Computed values

the aqueous reaction [PH(O)2(OCH2CH3)]⁻ + H2O → CH3CH2OH + [PH(O)2(OH)]⁻, undissociated molecules at 1 mol/L in pure water, no explicit solvent
functional: LC-ωPBE-D3(BJ)/SMD//B3LYP-D4
remark: checked against only a few measurements
Gibbs free energy of reaction at 25 °C: -3.6 kJ mol⁻¹

gaseous RuCl2(CO), name: carbonyldichlororuthenium
functional: ωB97M-V//ωB97X-D3(BJ)
ground-state multiplicity: 3

Si dangling bond (three Si back bonds) near the interface of ZrO₂/SiO₂/Si(001), 0.7 Å into the Si from interface 4, the lower (001) face of Si against SiO2, Fermi level at the VBM of Si, against H2 molecules
functional: HSE06
remark: one site in one model; not checked against measurements
ΔE_f (q = +1) from the H-terminated site: 1.09 eV
ΔE_f (q = 0) from the H-terminated site: 1.03 eV
ΔE_f (q = -1) from the H-terminated site: 1.82 eV

reaction IrCl(CO)₃(g) + e⁻ → Ir(CO)₃⁺(g) + Cl(g) + 2e⁻
functional: ωB97M-V//ωB97X-D3(BJ)
remark: not checked against measurements
thermodynamic threshold (T = 0 K): 11.58 eV

a free-standing (011) film of 6 cation layers cut from monoclinic (P21/c) Hf0.5Zr0.5O2, Hf and Zr in alternate planes, bare
functional: r2SCAN+rVV10
remark: not checked against measurements
surface stress along the 5.11 Å cell edge (tensile positive): -1.62 N/m
surface stress ⊥ 5.11 Å cell edge (+ tensile, − compressive): 1.97 N/m
abs. shear surface stress (along the 5.11 Å cell axis): 0.27 N/m

the gas-phase dissociative electron attachment e⁻ + InH2(OEt) → InH(OEt) + H⁻
functional: B2GP-PLYP-D3(BJ)//ωB97X-D3(BJ)
remark: not checked against measurements
thermodynamic threshold (T = 0 K): 2.34 eV

ZrPdSi [Pnma, No. 62], r2SCAN cell and atomic positions, with c > a > b
functional: HSE06
remark: its Fermi surface is small, so slight doping could change this greatly
ballistic conductance per unit area across the (111) plane: 0.0503 ×10¹⁵ S/m²

HfN [Fm-3m], O migration by the interstitial mechanism, under 1 bar each of H2O and H2, as if the solution stayed dilute and no compound formed
functional: RPBE + harmonic transition-state theory on rescaled r2SCAN geometries and vibrations
remark: not checked against measurements
common logarithm of the permeability coefficient in atoms per metre per second at 100 °C: -36.2
common logarithm of the permeability coefficient in atoms per metre per second at 400 °C: -10.8
common logarithm of the permeability coefficient in atoms per metre per second at 800 °C: 1.0

SiH3(NEt2) adsorbed on bare Ir(111), coverage 0.98 per nm², reacted: split into SiC4H10N (on Ir) and 3 × H (on Ir), 3 Si-H bonds opened
functional: r2SCAN+rVV10
q_Bader(adsorbate), summed over its original atoms: 1.19 e
Φ(with adsorbate) − Φ(without adsorbate): -1.31 eV

gas-phase reaction Si(OCH3)3(CH2CH2CH3) + Si(NH2)4 → Si(NH2)(OCH3)2(CH2CH2CH3) + Si(NH2)3(OCH3), second reactant: a molecular model of an amino group; surface modeled: silicon nitride
functional: ωB97X-D3(BJ)
singlet TS entropy with respect to the isolated reactants (step 1 of 2, 298 K, 1 bar): -235.3 J/(mol K)
zero-point vibrational energy (ZPVE) of the transition state relative to the separated reactants for singlet step 1 of 2: 14.8 kJ mol⁻¹

polar Pca2₁ HfO₂ with cation-site fractions of 3.12% Al and 3.12% V, unstressed, one Hf₃₀AlVO₆₄ special quasi-random structure, single-domain, long axis labelled 1, positive 3 along the polarization relative to the fluorite parent phase
functional: LDA
remark: not checked against measurements
C44: 85 GPa
C55: 86 GPa
C66: 126 GPa

clean surface of InGaZnO₄ in the amorphous phase, surface Ga atom (bonded to 3 O, and to N of the adsorbate; 1.1 Å below the adsorbate-free surface's top heavy atom) beside reacted SiH3(NiPr2) (split into C6H16NSi (on Ga and O) and H (on Zn)), 0.86 nm⁻² coverage
functional: r2SCAN ΔSCF on r2SCAN+rVV10 geometries
remark: its lab check passed, but had no case like this; one small patch, and a learned potential made the glass; its calibration, in a metal, may not carry over; other products may be lower
Ga 2p3/2 core ionization energy (relative to the vacuum level of the surface with no adsorbate, calibrated using one experimental peak): 1124.01 eV

CH₂CCH₂ adsorbate on the aluminum-terminated (001) face of θ-CuAl₂
functional: detailed balance with unit sticking on rev-vdW-DF2
remark: this method missed its lab check on binding energies
log10(k_des/s⁻¹) at 200 °C: -4.4
log10(k_des/s⁻¹) at 300 °C: -0.6
log10(k_des/s⁻¹) at 400 °C: 2.1

Mo(110) surface with a 1/2 ML (2×1) oxygen overlayer in threefold sites, surface Mo atom (bonded to 2 O and 10 Mo, and to N of the adsorbate; 1.1 Å below the adsorbate-free surface's top heavy atom) beside intact adsorbed Zr(NMe2)4, 0.89 nm⁻² coverage
functional: PBEsol ΔSCF on r2SCAN+rVV10 geometries
remark: its lab check passed, but had no case like this; partly dissociated, with a bond stretched by over 18%
Mo 3d5/2 BE (vs. E_F, one-point calibration to experiment): 228.34 eV
Mo 3d5/2 binding energy shift relative to the substrate peak: 0.44 eV

wurtzite AlN with Y on 16.7% of the cation sites, with the dopants filling whole columns along c, stress-free, Al40Y8N48 cell, single domain
functional: r2SCAN+rVV10
remark: not checked against measurements
piezoelectric tensor element e33: 1.69 C/m2
piezoelectric tensor element e31: -0.67 C/m2
piezoelectric tensor element e15: -0.40 C/m2
e31,f: -1.25 C/m2

baddeleyite-type HfO₂, substitutional Al impurity at the Hf site, charge +1, spin 1, about C1 symmetry, nucleus: Hf with 7 O at 2.01 to 2.29 Å, 4.08 Å from the atom with the most spin
functional: PBEsol on HSE06 geometries
remark: a lower, rearranged state exists
atomic spin population (Voronoi partitioning): -0.009 electrons

reaction RhF6(g) + 2 (CH3)2NNH2(g) → Rh(s) + 2 CH3NCH2(g) + N2(g) + 6 HF(g)
functional: optB88-vdW//rev-vdW-DF2
remark: this method missed its lab check, putting depositions too far uphill
reaction energy without zero-point or thermal corrections: -6.05 eV
Gibbs free energy of reaction at 200 °C and 1 bar partial pressure of each gas: -10.72 eV
Gibbs free energy of reaction at 300 °C and 1 bar partial pressure of each gas: -11.60 eV
Gibbs free energy of reaction at 400 °C and 1 bar partial pressure of each gas: -12.49 eV

bond scission of adsorbed CHNH that gives CNH* and H* on copper (111)
functional: rev-vdW-DF2
d(C–H) at the transition state for the bond being cleaved: 1.46 Å
magnitude of the TS imaginary frequency with the slab atoms held fixed: 743 1/cm
total net Bader charge of the adsorbed species in the TS geometry: -0.41 e
zero-point energy correction to the forward activation energy: -0.21 eV

bare Ru(0001), reaction MoO2Cl2 → MoO2Cl* + Cl* at a full inhibitor layer of butanal (bound by butanal → C4H7O* + ½ H2; 3.8 per nm²), less one molecule per cell,, 1.57 nm² cell, gas at 10 Pa
functional: transition-state theory on r2SCAN+rVV10
remark: not checked against measurements; the inhibitors move aside, over an unknown barrier; the product can fall back, so it assumes a further step that takes 1 s; with estimated vibrations
log10(r_net / s⁻¹) per site at 250 °C, competing reactions neglected: -3.6
log10(r_net / s⁻¹) per site at 400 °C, competing reactions neglected: -2.8
log10(r_net / s⁻¹) per site at 550 °C, competing reactions neglected: -2.3

polar orthorhombic (Pca21) HfO2 with Yb on 6.25% of the cation sites and compensating vacancies on 1.56% of the O sites, stress-free, one quasi-random Hf30Yb2O63 cell, uniform polarization reversal through the tetragonal structure
functional: r2SCAN+rVV10
remark: the tetragonal structure is distorted; 4f levels left out
transition-state cell volume normalized per cation site: 33.44 Å3
calculated band gap (at the transition state): 4.4 eV

gaseous Zr(CH2SiMe3)Cl3, name: trichloro(trimethylsilylmethyl)zirconium
functional: binary-encounter-Bethe (BEB) theory on Hartree-Fock orbitals with an ωB97M-V threshold
remark: not checked against measurements; Hartree-Fock's electronic state may differ from DFT's
total electron ionization cross section at 10 eV: 0.0393 Å²
total electron ionization cross section at 12 eV: 0.341 Å²
total electron ionization cross section at 15 eV: 2.59 Å²
total electron ionization cross section at 20 eV: 9.20 Å²
total electron ionization cross section at 30 eV: 18.1 Å²
total electron ionization cross section at 50 eV: 25.2 Å²

dissociative electron attachment to gas-phase SrS yielding S⁻ and Sr
functional: r2SCAN-D4//ωB97X-D3(BJ)
remark: not checked against measurements
thermodynamic threshold (T = 0 K): 1.88 eV

Ir_4 on low-temperature (α) cristobalite SiO₂(101), 4.9 F·nm⁻², most stable configuration found, no reaction with the surface
functional: HSE06+D3(BJ)//r2SCAN+rVV10
remark: the same calculation in r2SCAN+rVV10 missed its lab check; rests on an intact structure that is metastable against reacting with the surface
energy released per atom on forming the adsorbed cluster from free gas-phase atoms (positive if exothermic): 3.12 eV
E_frag (2 + 2 atoms, fragments adsorbed): 3.97 eV

ZnTe [F-43m], Ta on Zn's site
functional: HSE06
0–0 transition energy for hole capture starting from charge state 0: 1.63 eV
reorganization energy for hole capture by the q = 0 defect: 0.24 eV
mean phonon energy ħω for hole capture at q = 0: 16 meV
Huang–Rhys factor S (lower bound, hole capture, q = 0): 15.4
classical barrier for nonradiative hole capture in charge state 0: 2.02 eV
E_em (radiative h⁺ capture, initial charge 0): 1.39 eV